Calculated properties

formula & space group & case & theory & remark & result \\
\hline
zinc-blende silicon carbide & - & $\mathrm{F_{C}}$ center, +2 charge state with 1 unpaired e⁻, excluding scattering by free carriers & PBEsol (partly with r²SCAN force constants) + T-matrix and Boltzmann transport & the same calculation in r2SCAN missed its lab check on dopants that give free carriers; the defect's scattering is probably a little low; leaves out scattering by the defect's spin or reorientation; may not be converged in the phonon mesh; from a small supercell, whose images affect the defect strongly; rough, as an atom is too loosely held to be harmonic & lattice thermal conductivity at 300 K (1e17 defects/cm³) 481 W/(m K); lattice thermal conductivity at 300 K (1e18 defects/cm³) 466 W/(m K); lattice thermal conductivity at 300 K (1e19 defects/cm³) 383 W/(m K); lattice thermal conductivity at 300 K (1e20 defects/cm³) 184 W/(m K) \\
zirconium mononitride & Fm$\bar{3}$m, cubic & vacancy-mediated Os diffusion, N-site substitutional–vacancy pair, vacancy also on the N site & RPBE on r²SCAN geometries & not checked against measurements & solute-vacancy binding energy (positive if they attract) 0.04 eV \\
short-circuited TiB$_{2}$(0001)/HfO$_{2}$(001)/TiB$_{2}$(0001) capacitor with a polar Pca2_1 film and B-terminated electrodes & - & 8 cation layers thick, AlB$_{2}$-type TiB$_{2}$ strained to match the film, abrupt interfaces, single domain, polarization referenced to cubic fluorite & LDA on r²SCAN+rVV10 geometries & the same calculation in r2SCAN+rVV10 missed its lab check; includes any change in the interface's bonding & change in the electron barrier on polarization switching (pointing away from the electrode minus toward it) -0.79 eV \\
amorphous InGaZnO$_{4}$ with a surface OH density of 6.9 nm⁻² & - & those unreacted O-H bonds that were held in place (4 per cell) around the step O-H* + Si(OEt)4 → O-Si(OEt)3* + EtOH, 1.2 nm² per periodic cell & finite-field PBEsol & not checked against measurements; one small patch, and a learned potential made the glass; each bond is taken as a local mode & summed infrared intensity of their stretches (before the step, field normal to the surface) 59 km/mol \\